Formula & Space group & Theory & Interband ε2 (0.5 eV) & Interband ε2 (0.75 eV) & Interband ε2 (1 eV) & Interband ε2 (1.25 eV) & Interband ε2 (1.5 eV) & Interband ε2 (2 eV) \\
\hline
Y4PtCu3 & Pmm2 & r2SCAN meta-GGA & 65 & 57 & 38 & 29 & 23 & 10 \\
Sr4ScTi3O12 & Im-3m & r2SCAN meta-GGA & 1.6 & 0.43 & 0.18 & 0.07 & 0.05 & 0.01 \\
Sr2PdAlO6 & I4/m & r2SCAN meta-GGA & 1.8 & 1.4 & 1.3 & 0.91 & 0.90 & 1.3 \\
ErMoB3 & P21/m & r2SCAN meta-GGA & 49 & 40 & 32 & 27 & 22 & 17 \\